{"compound": "crystalline InGaZnO4 (R3m) at a substitutional Ge doping level of 1.4×10²¹/cm³ (Ga-site fraction 11.1%)", "system": "layered Ga/Zn ordering, periodically repeated neutral impurities, r2SCAN lattice of the pure host crystal, spin-orbit coupling not included", "method": "LAK on r²SCAN geometries", "remark": "the same calculation in HSE06 missed its lab check", "theoretical Δ(EC − EV) of the pristine host with the same density n of jellium-compensated electrons [eV]": 0.017, "absorption-edge upshift ΔE (undoped host + jellium, same electron concentration n) [eV]": 1.343, "Drude effective mass of the pure host with as many conduction electrons on a homogeneous positive background [mₑ]": 0.465, "unscreened ωp of the jellium-compensated pristine host at equal electron concentration [eV]": 2.01}
{"compound": "silicon (space group Fd-3m) substitutionally doped with bismuth to 7.7×10²⁰ atoms/cm³ (1.56 atomic percent)", "system": "without spin-orbit coupling, periodic arrangement of neutral dopant atoms, undoped bulk r2SCAN cell dimensions", "method": "LAK on r²SCAN geometries", "remark": "the same calculation in HSE06 missed its lab check", "theoretical Δ(EC − EV) of the pristine host with the same density n of jellium-compensated electrons [eV]": -0.004, "Drude effective mass of the pure host with as many conduction electrons on a homogeneous positive background [mₑ]": 0.375, "unscreened ωp of the jellium-compensated pristine host at equal electron concentration [eV]": 1.69}
{"compound": "GaAs (F-43m) with S on 3.7% of the As sites (8.1×10²⁰ cm⁻³)", "system": "periodic array of neutral dopants, at the undoped r2SCAN lattice, no spin-orbit coupling", "method": "DFT-r2SCAN", "remark": "the same calculation in HSE06 missed its lab check", "theoretical Δ(EC − EV) of the pristine host with the same density n of jellium-compensated electrons [eV]": -0.005}
{"compound": "Al-doped ZnO (P63mc, 2.08% of Zn sites substituted, 8.8×10²⁰ cm⁻³)", "system": "without spin-orbit coupling, periodic arrangement of neutral dopant atoms, undoped bulk r2SCAN cell dimensions", "method": "TASK on r²SCAN geometries", "remark": "the same calculation in HSE06 missed its lab check", "theoretical Δ(EC − EV) of the pristine host with the same density n of jellium-compensated electrons [eV]": -0.045, "absorption-edge upshift ΔE (undoped host + jellium, same electron concentration n) [eV]": 1.059, "Drude effective mass of the pure host with as many conduction electrons on a homogeneous positive background [mₑ]": 0.431, "unscreened ωp of the jellium-compensated pristine host at equal electron concentration [eV]": 1.68}
{"compound": "silicon (space group Fd-3m) substitutionally doped with arsenic to 2.3×10²⁰ atoms/cm³ (0.463 atomic percent)", "system": "without spin-orbit coupling, periodic arrangement of neutral dopant atoms, undoped bulk r2SCAN cell dimensions", "method": "DFT-r2SCAN", "remark": "the same calculation in HSE06 missed its lab check", "theoretical Δ(EC − EV) of the pristine host with the same density n of jellium-compensated electrons [eV]": -0.002, "Drude effective mass of the pure host with as many conduction electrons on a homogeneous positive background [mₑ]": 0.308, "unscreened ωp of the jellium-compensated pristine host at equal electron concentration [eV]": 1.01}
{"compound": "InGaZnO4 (R3m) with Ge on 25% of the Zn sites (3.1×10²¹ cm⁻³)", "system": "crystal with Ga and Zn in separate layers, periodic array of neutral dopants, at the undoped r2SCAN lattice, no spin-orbit coupling", "method": "TASK on r²SCAN geometries", "remark": "the same calculation in HSE06 missed its lab check", "theoretical Δ(EC − EV) of the pristine host with the same density n of jellium-compensated electrons [eV]": -0.173, "absorption-edge upshift ΔE (undoped host + jellium, same electron concentration n) [eV]": 2.518, "Drude effective mass of the pure host with as many conduction electrons on a homogeneous positive background [mₑ]": 0.762, "unscreened ωp of the jellium-compensated pristine host at equal electron concentration [eV]": 3.33}
{"compound": "InGaZnO4 (R3m) with Zr on 6.25% of the In sites (7.7×10²⁰ cm⁻³)", "system": "crystal with Ga and Zn in separate layers, periodic array of neutral dopants, at the undoped r2SCAN lattice, no spin-orbit coupling", "method": "LAK on r²SCAN geometries", "remark": "the same calculation in HSE06 missed its lab check", "theoretical Δ(EC − EV) of the pristine host with the same density n of jellium-compensated electrons [eV]": 0.010, "absorption-edge upshift ΔE (undoped host + jellium, same electron concentration n) [eV]": 0.990, "Drude effective mass of the pure host with as many conduction electrons on a homogeneous positive background [mₑ]": 0.393, "unscreened ωp of the jellium-compensated pristine host at equal electron concentration [eV]": 1.64}
{"compound": "R3m phase of InGaZnO4 with hydrogen impurities occupying 1.56% of the oxygen lattice sites (7.7×10²⁰ per cm³)", "system": "crystal with Ga and Zn in separate layers, periodic array of neutral dopants, site beside 1 Ga and 3 Zn, at the undoped r2SCAN lattice, no spin-orbit coupling", "method": "LAK on r²SCAN geometries", "remark": "the same calculation in HSE06 missed its lab check", "theoretical Δ(EC − EV) of the pristine host with the same density n of jellium-compensated electrons [eV]": 0.010, "absorption-edge upshift ΔE (undoped host + jellium, same electron concentration n) [eV]": 0.990, "Drude effective mass of the pure host with as many conduction electrons on a homogeneous positive background [mₑ]": 0.393, "unscreened ωp of the jellium-compensated pristine host at equal electron concentration [eV]": 1.64}
{"compound": "Ge-doped GaAs (F-43m, 8.1×10²⁰ cm⁻³, 3.7% of As sites substituted)", "system": "without spin-orbit coupling, periodic arrangement of neutral dopant atoms, undoped bulk r2SCAN cell dimensions", "method": "DFT-r2SCAN", "remark": "the same calculation in HSE06 missed its lab check", "theoretical shift in band-gap energy when the undoped host is given as many holes, balanced by a uniform negative background charge [eV]": 0.007, "absorption-edge upshift ΔE (undoped host + jellium, same hole concentration p) [eV]": 0.477, "Drude effective mass of the pure host with as many valence-band holes on a homogeneous negative background [mₑ]": 0.415, "unscreened Drude plasma frequency of the pure host with equivalent jellium-compensated hole doping [eV]": 1.64}
{"compound": "Si3Ge in the P-4m2 structure with 4.17% As occupancy of the Si sublattice (1.5×10²¹ cm⁻³)", "system": "ordered alloy, periodic array of neutral dopants, site beside 2 Si and 2 Ge, at the undoped r2SCAN lattice, site symmetry mm2, no spin-orbit coupling", "method": "TASK on r²SCAN geometries", "remark": "the same calculation in HSE06 missed its lab check; another form is close in energy, and other methods may prefer it", "theoretical Δ(EC − EV) of the pristine host with the same density n of jellium-compensated electrons [eV]": -0.044}
{"compound": "Si3Ge in the P-4m2 structure with 4.17% In occupancy of the Si sublattice (1.5×10²¹ cm⁻³)", "system": "ordered alloy, periodic array of neutral dopants, site beside 2 Si and 2 Ge, at the undoped r2SCAN lattice, site symmetry mm2, no spin-orbit coupling", "method": "HSE06 on r²SCAN geometries", "remark": "this method missed its lab check; another form is close in energy, and other methods may prefer it", "theoretical shift in band-gap energy when the undoped host is given as many holes, balanced by a uniform negative background charge [eV]": -0.002, "Drude effective mass of the pure host with as many valence-band holes on a homogeneous negative background [mₑ]": 0.374, "unscreened Drude plasma frequency of the pure host with equivalent jellium-compensated hole doping [eV]": 2.36}
{"compound": "3C-SiC (F-43m) with Ga on 1.56% of the Si sites (7.6×10²⁰ cm⁻³)", "system": "periodic array of neutral dopants, at the undoped r2SCAN lattice, no spin-orbit coupling", "method": "LAK on r²SCAN geometries", "remark": "the same calculation in HSE06 missed its lab check", "theoretical shift in band-gap energy when the undoped host is given as many holes, balanced by a uniform negative background charge [eV]": 0.021, "Drude effective mass of the pure host with as many valence-band holes on a homogeneous negative background [mₑ]": 0.693, "unscreened Drude plasma frequency of the pure host with equivalent jellium-compensated hole doping [eV]": 1.23}
{"compound": "Sn-doped GaAs (F-43m, 8.1×10²⁰ cm⁻³, 3.7% of Ga sites substituted)", "system": "without spin-orbit coupling, periodic arrangement of neutral dopant atoms, undoped bulk r2SCAN cell dimensions", "method": "LAK on r²SCAN geometries", "remark": "the same calculation in HSE06 missed its lab check", "theoretical Δ(EC − EV) of the pristine host with the same density n of jellium-compensated electrons [eV]": -0.008}
{"compound": "germanium (space group Fd-3m) substitutionally doped with aluminum to 2.0×10²⁰ atoms/cm³ (0.463 atomic percent)", "system": "neutral dopants arranged periodically, fixed undoped r2SCAN cell, without spin-orbit interaction, Ec evaluated at L", "method": "LAK on r²SCAN geometries", "remark": "the same calculation in HSE06 missed its lab check", "theoretical shift in band-gap energy when the undoped host is given as many holes, balanced by a uniform negative background charge [eV]": 0.001, "absorption-edge upshift ΔE (undoped host + jellium, same hole concentration p) [eV]": 0.282, "Drude effective mass of the pure host with as many valence-band holes on a homogeneous negative background [mₑ]": 0.268, "unscreened Drude plasma frequency of the pure host with equivalent jellium-compensated hole doping [eV]": 1.02}
{"compound": "tantalum-doped β-Ga2O3 (C2/m) at a doping level of 6.3×10²⁰ cm⁻³ (1.67% of the gallium sites)", "system": "neutral dopants periodically arranged on sites with 6-fold oxygen coordination, undoped lattice constants from r2SCAN, SOC omitted", "method": "LAK on r²SCAN geometries", "remark": "the same calculation in HSE06 missed its lab check", "theoretical Δ(EC − EV) of the pristine host with the same density n of jellium-compensated electrons [eV]": -0.003, "absorption-edge upshift ΔE (undoped host + jellium, same electron concentration n) [eV]": 0.826, "Drude effective mass of the pure host with as many conduction electrons on a homogeneous positive background [mₑ]": 0.393, "unscreened ωp of the jellium-compensated pristine host at equal electron concentration [eV]": 1.49}
{"compound": "Sb-doped SiGe (F-43m, 3.7×10²⁰ cm⁻³, 1.56% of Si sites substituted)", "system": "ordered alloy, neutral dopants in a periodic supercell, undoped r2SCAN lattice parameters, without SOC", "method": "HSE06 on r²SCAN geometries", "remark": "this method missed its lab check", "theoretical Δ(EC − EV) of the pristine host with the same density n of jellium-compensated electrons [eV]": -0.015, "Drude effective mass of the pure host with as many conduction electrons on a homogeneous positive background [mₑ]": 0.324, "unscreened ωp of the jellium-compensated pristine host at equal electron concentration [eV]": 1.25}
{"compound": "Si3Ge (P-4m2) with As on 0.694% of the Si sites (2.5×10²⁰ cm⁻³)", "system": "ordered alloy, periodic array of neutral dopants, site beside 2 Si and 2 Ge, at the undoped r2SCAN lattice, site symmetry mm2, no spin-orbit coupling", "method": "LAK on r²SCAN geometries", "remark": "the same calculation in HSE06 missed its lab check; another form is close in energy, and other methods may prefer it", "theoretical Δ(EC − EV) of the pristine host with the same density n of jellium-compensated electrons [eV]": 0.002}
{"compound": "β-Ga2O3:Ge (C2/m) with [Ge] = 1.6×10²¹ cm⁻³ (4.17% of the Ga sites)", "system": "ordered array of neutral impurities, 4 nearest-neighbor O, pure host's r2SCAN lattice, local symmetry Cs, spin-orbit coupling neglected", "method": "LAK on r²SCAN geometries", "remark": "the same calculation in HSE06 missed its lab check; another form is close in energy, and other methods may prefer it", "theoretical Δ(EC − EV) of the pristine host with the same density n of jellium-compensated electrons [eV]": -0.009, "absorption-edge upshift ΔE (undoped host + jellium, same electron concentration n) [eV]": 1.345, "Drude effective mass of the pure host with as many conduction electrons on a homogeneous positive background [mₑ]": 0.482, "unscreened ωp of the jellium-compensated pristine host at equal electron concentration [eV]": 2.13}
{"compound": "bulk GaAs (F-43m) in which Cd substitutes for 6.25% of the Ga (N_Cd = 1.4×10²¹ cm⁻³)", "system": "without spin-orbit coupling, periodic arrangement of neutral dopant atoms, undoped bulk r2SCAN cell dimensions", "method": "HSE06 on r²SCAN geometries", "remark": "this method missed its lab check", "theoretical shift in band-gap energy when the undoped host is given as many holes, balanced by a uniform negative background charge [eV]": -0.024, "absorption-edge upshift ΔE (undoped host + jellium, same hole concentration p) [eV]": 0.633, "Drude effective mass of the pure host with as many valence-band holes on a homogeneous negative background [mₑ]": 0.429, "unscreened Drude plasma frequency of the pure host with equivalent jellium-compensated hole doping [eV]": 2.10}
{"compound": "InGaZnO4 (R3m) with Sn on 11.1% of the Ga sites (1.4×10²¹ cm⁻³)", "system": "crystal with Ga and Zn in separate layers, periodic array of neutral dopants, at the undoped r2SCAN lattice, no spin-orbit coupling", "method": "LAK on r²SCAN geometries", "remark": "the same calculation in HSE06 missed its lab check", "theoretical Δ(EC − EV) of the pristine host with the same density n of jellium-compensated electrons [eV]": 0.017, "absorption-edge upshift ΔE (undoped host + jellium, same electron concentration n) [eV]": 1.343, "Drude effective mass of the pure host with as many conduction electrons on a homogeneous positive background [mₑ]": 0.465, "unscreened ωp of the jellium-compensated pristine host at equal electron concentration [eV]": 2.01}
{"compound": "Bi-doped SiGe (F-43m, 8.7×10²⁰ cm⁻³, 3.7% of Ge sites substituted)", "system": "ordered alloy, neutral dopants in a periodic supercell, undoped r2SCAN lattice parameters, without SOC", "method": "DFT-r2SCAN", "remark": "the same calculation in HSE06 missed its lab check", "theoretical Δ(EC − EV) of the pristine host with the same density n of jellium-compensated electrons [eV]": -0.010, "Drude effective mass of the pure host with as many conduction electrons on a homogeneous positive background [mₑ]": 0.376, "unscreened ωp of the jellium-compensated pristine host at equal electron concentration [eV]": 1.78}
{"compound": "3C-SiC (F-43m) at a substitutional Sb doping level of 7.6×10²⁰/cm³ (1.56% of C sites)", "system": "without spin-orbit coupling, periodic arrangement of neutral dopant atoms, undoped bulk r2SCAN cell dimensions", "method": "DFT-r2SCAN", "remark": "the same calculation in HSE06 missed its lab check", "theoretical Δ(EC − EV) of the pristine host with the same density n of jellium-compensated electrons [eV]": -0.006, "Drude effective mass of the pure host with as many conduction electrons on a homogeneous positive background [mₑ]": 0.343, "unscreened ωp of the jellium-compensated pristine host at equal electron concentration [eV]": 1.74}
{"compound": "Be-doped InP (F-43m, 3.1×10²⁰ cm⁻³, 1.56% of In sites substituted)", "system": "neutral dopant repeated periodically, cell clamped at the dopant-free r2SCAN+rVV10 lattice, SO coupling ignored", "method": "TASK on r²SCAN geometries", "remark": "the same calculation in HSE06 missed its lab check", "theoretical shift in band-gap energy when the undoped host is given as many holes, balanced by a uniform negative background charge [eV]": 0.007, "absorption-edge upshift ΔE (undoped host + jellium, same hole concentration p) [eV]": 0.220, "Drude effective mass of the pure host with as many valence-band holes on a homogeneous negative background [mₑ]": 0.488, "unscreened Drude plasma frequency of the pure host with equivalent jellium-compensated hole doping [eV]": 0.931}
{"compound": "bulk SiGe (F-43m) in which Sb substitutes for 6.25% of the Si (N_Sb = 1.5×10²¹ cm⁻³)", "system": "ordered alloy, neutral dopants in a periodic supercell, undoped r2SCAN lattice parameters, without SOC", "method": "TASK on r²SCAN geometries", "remark": "the same calculation in HSE06 missed its lab check", "theoretical Δ(EC − EV) of the pristine host with the same density n of jellium-compensated electrons [eV]": -0.048}
{"compound": "InAs (F-43m) with Sn on 6.25% of the In sites (1.1×10²¹ cm⁻³)", "system": "periodic array of neutral dopants, at the undoped r2SCAN+rVV10 lattice, no spin-orbit coupling", "method": "LAK on r²SCAN geometries", "remark": "the same calculation in HSE06 missed its lab check", "theoretical Δ(EC − EV) of the pristine host with the same density n of jellium-compensated electrons [eV]": -0.014}
{"compound": "Si-doped GaN (P63mc, 2.08% of Ga sites substituted, 9.2×10²⁰ cm⁻³)", "system": "without spin-orbit coupling, periodic arrangement of neutral dopant atoms, undoped bulk r2SCAN cell dimensions", "method": "HSE06 on r²SCAN geometries", "remark": "this method missed its lab check", "theoretical Δ(EC − EV) of the pristine host with the same density n of jellium-compensated electrons [eV]": -0.102, "absorption-edge upshift ΔE (undoped host + jellium, same electron concentration n) [eV]": 1.250, "Drude effective mass of the pure host with as many conduction electrons on a homogeneous positive background [mₑ]": 0.399, "unscreened ωp of the jellium-compensated pristine host at equal electron concentration [eV]": 1.78}
{"compound": "Se-doped InP (F-43m, 6.1×10²⁰ cm⁻³, 3.12% of P sites substituted)", "system": "neutral dopant repeated periodically, cell clamped at the dopant-free r2SCAN+rVV10 lattice, SO coupling ignored", "method": "DFT-r2SCAN", "remark": "the same calculation in HSE06 missed its lab check", "theoretical Δ(EC − EV) of the pristine host with the same density n of jellium-compensated electrons [eV]": -0.010}
{"compound": "Mg-doped InAs (F-43m, 2.8×10²⁰ cm⁻³, 1.56% of In sites substituted)", "system": "neutral dopant repeated periodically, cell clamped at the dopant-free r2SCAN+rVV10 lattice, SO coupling ignored", "method": "LAK on r²SCAN geometries", "remark": "the same calculation in HSE06 missed its lab check", "theoretical shift in band-gap energy when the undoped host is given as many holes, balanced by a uniform negative background charge [eV]": 0.002, "absorption-edge upshift ΔE (undoped host + jellium, same hole concentration p) [eV]": 0.242, "Drude effective mass of the pure host with as many valence-band holes on a homogeneous negative background [mₑ]": 0.484, "unscreened Drude plasma frequency of the pure host with equivalent jellium-compensated hole doping [eV]": 0.890}
{"compound": "Si (Fd-3m) with Sb on 1.56% of the Si sites (7.7×10²⁰ cm⁻³)", "system": "periodic array of neutral dopants, at the undoped r2SCAN lattice, no spin-orbit coupling", "method": "LAK on r²SCAN geometries", "remark": "the same calculation in HSE06 missed its lab check", "theoretical Δ(EC − EV) of the pristine host with the same density n of jellium-compensated electrons [eV]": -0.004, "Drude effective mass of the pure host with as many conduction electrons on a homogeneous positive background [mₑ]": 0.375, "unscreened ωp of the jellium-compensated pristine host at equal electron concentration [eV]": 1.69}
{"compound": "Be-doped InP (F-43m, 7.3×10²⁰ cm⁻³, 3.7% of In sites substituted)", "system": "neutral dopant repeated periodically, cell clamped at the dopant-free r2SCAN+rVV10 lattice, SO coupling ignored", "method": "DFT-r2SCAN", "remark": "the same calculation in HSE06 missed its lab check", "theoretical shift in band-gap energy when the undoped host is given as many holes, balanced by a uniform negative background charge [eV]": 0.014, "absorption-edge upshift ΔE (undoped host + jellium, same hole concentration p) [eV]": 0.373, "Drude effective mass of the pure host with as many valence-band holes on a homogeneous negative background [mₑ]": 0.520, "unscreened Drude plasma frequency of the pure host with equivalent jellium-compensated hole doping [eV]": 1.39}
{"compound": "4H-SiC (space group P6₃mc) with 0.781% of the Si atoms replaced by B (3.8×10²⁰ cm⁻³)", "system": "periodically repeated neutral dopants, h site coordinated by 4 C, r2SCAN lattice constants of the pristine host, site symmetry 3m, no SOC", "method": "TASK on r²SCAN geometries", "remark": "the same calculation in HSE06 missed its lab check; another form is close in energy, and other methods may prefer it", "theoretical shift in band-gap energy when the undoped host is given as many holes, balanced by a uniform negative background charge [eV]": 0.010, "Drude effective mass of the pure host with as many valence-band holes on a homogeneous negative background [mₑ]": 1.14, "unscreened Drude plasma frequency of the pure host with equivalent jellium-compensated hole doping [eV]": 0.677}
{"compound": "β-Ga2O3 (C2/m) with Hf on 1.67% of the Ga sites (6.3×10²⁰ cm⁻³)", "system": "periodic array of neutral dopants, site beside 6 O, at the undoped r2SCAN lattice, no spin-orbit coupling", "method": "LAK on r²SCAN geometries", "remark": "the same calculation in HSE06 missed its lab check", "theoretical Δ(EC − EV) of the pristine host with the same density n of jellium-compensated electrons [eV]": -0.003, "absorption-edge upshift ΔE (undoped host + jellium, same electron concentration n) [eV]": 0.826, "Drude effective mass of the pure host with as many conduction electrons on a homogeneous positive background [mₑ]": 0.393, "unscreened ωp of the jellium-compensated pristine host at equal electron concentration [eV]": 1.49}